DFT results

CoPt4 (R-3m), (10-11) surface, 4.7 Å film / DFT (r2SCAN) / surface energy σ: 1.86 J/m²
Ru4Rh5 (#139), (110) face, 11.3 Å film / DFT-PBEsol / surface energy σ: 3.51 J/m²
MoSn5 (I4/mcm), (100) surface, 7.1 Å film / DFT (r2SCAN) / surface energy σ: 0.73 J/m²
HfZr2CN2 (I4/mmm), (100) surface, 9.7 Å film / DFT (LDA) (remark: doubtful: it includes the strain energy of another functional's geometry) / surface energy σ: 3.49 J/m²
Ti2MoAu (#123), (110) face, 11.3 Å film / hybrid DFT (HSE06) (remark: doubtful: it includes the strain energy of another functional's geometry) / surface energy σ: 2.09 J/m²
ThPd2Ge2 (I4/mmm), (100) surface, 8.5 Å film / MACE-MPA-0 (machine-learned potential) / surface energy σ: 1.25 J/m²
CoTi2Ge2 (#127), (100) face, 12.1 Å film / DFT-PBEsol / surface energy σ: 2.02 J/m²
Nb5Ru3 (#123), (110) face, 11.2 Å film / r2SCAN+SOC (remark: doubtful: it includes the strain energy of another functional's geometry) / surface energy σ: 2.26 J/m²
ZrAuIn (#194), (11-20) face, 9.6 Å film / BLYP (remark: doubtful: it includes the strain energy of another functional's geometry) / surface energy σ: 0.76 J/m²
WN2 (P6422), (11-20) surface, 12.6 Å film / MACE-MPA-0 (machine-learned potential) / surface energy σ: 2.12 J/m²
BaCuSb (#194), (11-20) face, 6.8 Å film / N12 (remark: doubtful: it includes the strain energy of another functional's geometry) / surface energy σ: 0.62 J/m²
Ir3Si (I4/mcm), (101) surface, 6.6 Å film / DFT-PBEsol / surface energy σ: 2.58 J/m²
YAu2Al2 (#139), (100) face, 10.2 Å film / rVV10 (remark: doubtful: it includes the strain energy of another functional's geometry) / surface energy σ: 1.35 J/m²
U2Ru2Sn (#127), (100) face, 11.2 Å film / r2SCAN+SOC (remark: doubtful: it includes the strain energy of another functional's geometry) / surface energy σ: 1.75 J/m²
In2Au2Sn (P21/m), (010) surface, 7.1 Å film / PET-OMAD-S (machine-learned potential) / surface energy σ: 0.69 J/m²
RuPdGa2 (#123), (110) face, 10.8 Å film / WC (remark: doubtful: it includes the strain energy of another functional's geometry) / surface energy σ: 1.49 J/m²